amorphous Ge37Sb32Te26Se5 by r²SCAN with HSE06's shift (remark: a learned potential made the glass) => refractive index at 1550 nm 5.309
amorphous Ti46Hf25Zr24Al5 oxide by r²SCAN with HSE06's shift (remark: a learned potential made the glass) => calculated Tauc gap 4.25 eV, refractive index at 633 nm 2.243
amorphous Ta73Ti27 oxide by r2SCAN meta-GGA (remark: a learned potential made the glass) => static dielectric constant 21.5
amorphous Au<sub>40</sub>Ni<sub>35</sub>P<sub>25</sub> by r2SCAN meta-GGA (remark: a learned potential made the glass) => density 11.90 g/cm³, mean coordination 10.1, mean bond length 2.626 Å, formation energy -0.139 eV/atom
amorphous Ge<sub>11.5</sub>Si<sub>11</sub>As<sub>24</sub>Se<sub>53.5</sub> by HSE06 hybrid DFT (remark: a learned potential made the glass) => calculated gap without tail states 2.30 eV
amorphous Ge<sub>7</sub>Sb<sub>31</sub>Se<sub>62</sub> by r²SCAN+rVV10 (remark: a learned potential made the glass) => density 5.050 g/cm³, Young's modulus 19.9 GPa, mean coordination 2.56, mean bond length 2.588 Å, formation energy -0.196 eV/atom
amorphous (PbO)<sub>0.571</sub>(Bi<sub>2</sub>O<sub>3</sub>)<sub>0.143</sub>(TeO<sub>2</sub>)<sub>0.286</sub> by r²SCAN with HSE06's shift (remark: a learned potential made the glass) => calculated Tauc gap 3.09 eV, refractive index at 633 nm 2.213
amorphous Ge<sub>13</sub>Te<sub>25</sub>Se<sub>62</sub> by r²SCAN with HSE06's shift (remark: a learned potential made the glass; this method failed a lab check: Tauc gap, between like materials) => calculated Tauc gap 1.15 eV